Simulation summary

When tungsten germanide (WGe2) [Pnma] is calculated with G0W0@HSE06 with spin-orbit coupling, the E_inv (G0W0, negative for inverted bands) is -1.18 eV and the G0W0 class margin is 0.31 eV. When GeSb4Se4 [P-3m1] is calculated with G0W0@HSE06 with spin-orbit coupling, the E_inv (G0W0, negative for inverted bands) is -0.67 eV, the G0W0 class margin is 0.66 eV and the persistent inversion energy in the single-shot GW approximation is 0.00 eV. We ran G0W0@HSE06 with spin-orbit coupling on gray As [R-3m] and found that its E_inv (G0W0, negative for inverted bands) is -2.10 eV, its G0W0 class margin is 0.47 eV and its persistent inversion energy in the single-shot GW approximation is 0.00 eV. We ran G0W0@HSE06 with spin-orbit coupling on TlBiSe2 [Fd-3m] and found that its E_inv (G0W0, negative for inverted bands) is -0.28 eV and its G0W0 class margin is 0.28 eV. We ran G0W0@HSE06 with spin-orbit coupling on In2SbAs [P-4m2] and found that its E_inv (G0W0, negative for inverted bands) is 0.09 eV, its G0W0 class margin is 0.09 eV and its persistent inversion energy in the single-shot GW approximation is 0.09 eV. We ran G0W0@HSE06 with spin-orbit coupling on strontium germanide (SrGe4) [P21/m] and found that its E_inv (G0W0, negative for inverted bands) is 0.94 eV, its G0W0 class margin is 0.94 eV and its persistent inversion energy in the single-shot GW approximation is 0.94 eV. We ran G0W0@HSE06 with spin-orbit coupling on TlBi2AsTe2 [P-3m1] and found that its E_inv (G0W0, negative for inverted bands) is 0.11 eV, its G0W0 class margin is 0.11 eV and its persistent inversion energy in the single-shot GW approximation is 0.11 eV. When SC16 GaAs [Pa-3] is calculated with G0W0@HSE06 with spin-orbit coupling, the E_inv (G0W0, negative for inverted bands) is -0.02 eV, the G0W0 class margin is 0.02 eV and the persistent inversion energy in the single-shot GW approximation is 0.00 eV.